Calculated properties

α-Cr(111) surface, 11.4 Å thick
functional: r²SCAN+rVV10
density of states within about 0.2 eV of the Fermi energy: 0.946 states/eV per atom

D03 Fe3Al, neutral missing aluminum atom (VAl), supercell size: 32 atoms
functional: DFT (PBEsol)
density of states within about 0.4 eV of the Fermi energy: 0.929 states/eV per atom
spin polarization near the Fermi level: -18.10 %
total spin magnetic moment of the cell: 49.09 Bohr magnetons
largest atomic spin magnetic moment: 2.361 Bohr magnetons

monoclinic Sn3S2Se4 (No. 8), ultrathin sheet, layer number N = 1
functional: HSE06@PBE
remark: doubtful
ionisation energy: 6.61 eV

tetragonal TiCoCuAl(110) surface (No. 99), 4.0 Å thick
functional: DFT (PBE)
density of states within about 0.2 eV of the Fermi energy: 0.861 states/eV per atom

Pb2CSe2 (I-4m2), As substituting for C, 1 in 5
functional: r²SCAN+rVV10
density of states within about 0.4 eV of the Fermi energy: 0.203 states/eV per atom

zinc blende ZnSe(110) surface, 6.1 Å thick
functional: GLLB-SC
computed direct band gap: 3.334 eV
observed: bulk ZnSe (cubic, F-43m): band gap 2.8 eV

orthorhombic CaCl2 (Pnnm), (001) surface, 10.3 Å film
functional: r2SCAN meta-GGA
electron affinity χ: 1.34 eV

CuAu-ordered Al0.5Ga0.5N (No. 115)
functional: r2SCAN meta-GGA
volume: 10.9 Å3/atom